GGA-PBE run on ScTa in P4/mmm finished: calculated VBM–CBM gap = 0.00 eV
HSE06 hybrid DFT run on CdZnS2 in P-4m2 finished: calculated VBM–CBM gap = 2.14 eV
DFT-LDA run on Ta2CrN3 in P-62m finished: calculated VBM–CBM gap = 0.00 eV
vdW-DF run on SnPbTe₂ in P4/mmm, tetragonal, +1.5% strain applied along the [100] axis finished: calculated VBM–CBM gap = 0.37 eV